Calculated properties

Formula; Space group; Case; Functional; Remark; Substitutional energy [eV]
Ga2AlAs3; #44; Fe dopant on a Ga site, 1 out of 10; MACE-MPA-0 (machine-learned potential); -; 1.6
zinc-blende CdSe; -; Al dopant on a Cd site, 1 out of 16; PET-OMat-S (machine-learned potential); -; -0.3
Na2CaOF2; P4/mmm; Li substituting for Na, 1 in 8; PW91; -; -0.4
ordered W0.5Mo0.5N; #25; Cr dopant on a Mo site, 1 out of 8; PBEsol; -; -0.5
tetragonal rutile SnO2; -; N dopant on an O site, (001)-oriented, in-plane biaxial strain of +2%, 1 of 16 sites doped; SevenNet-0 (machine-learned potential); -; 4.4
CoAg2Al3; #156; Ge dopant on an Al site (site 3 of 3), 1 out of 12; SevenNet-0 (machine-learned potential); -; 0.2
α-quartz GeO2; -; N dopant on an O site, 1 out of 18; PBEsol; doubtful: it includes the strain energy of another functional's geometry; 4.3
MoAl5; P-1; Zn substituting for Al (next to 9 Al and 3 Mo), 1 in 30; r2SCAN; -; 0.2
LiBaP; P31m; Se substituting for P (next to 3 Ba and 6 Li), 1 in 9; PBEsol; -; -0.6
W2MoGe2Si4; #42; Ti dopant on a W site (next to 2 Ge and 8 Si), 1 out of 6; optB88-vdW; doubtful: it includes the strain energy of another functional's geometry; -0.8
WMoS3Te; #156; Br dopant on a S site (site 2 of 3), at a (0001) biaxial strain of +3% (ordered structure's axes), site fraction 1/12; PET-OMAD-S (machine-learned potential); doubtful: it includes the strain energy of another functional's geometry; 1.2
HfZr4N5; C2/m; O substituting for N (site 2 of 3), 1 in 15; MS2; doubtful: it includes the strain energy of another functional's geometry; -1.5